DFT results

| Formula | System | Theory | Rise of the departing fragment (at 106.93 fs) [Å] | Rise of the departing fragment (at 135.6 fs) [Å] | Rise of the departing fragment (at 167.26 fs) [Å] | Rise of the departing fragment (at 206.31 fs) [Å] |
|---|---|---|---|---|---|---|
| Mo(110), with half a layer of O in threefold hollows (2×1), then modified (added F: 7.2 per nm²) | recoil ejection of MoO from the surface, kick along the outward normal to the group MoO as a whole with ligands that it shared with its neighbours, which has 10 Mo-Mo, 1 Mo-F, 1 Mo-O and 2 O-Mo bonds to the surface and whose Mo lies 1.42 Å below the highest atom, 1.12 nm² cell at 0 K, one trajectory after a recoil of 15.35 eV, the departing fragment being the kicked atoms with any ligands that hung on them, less any that have broken away | r²SCAN molecular dynamics | 3.54 | 4.02 | 4.52 | 5.02 |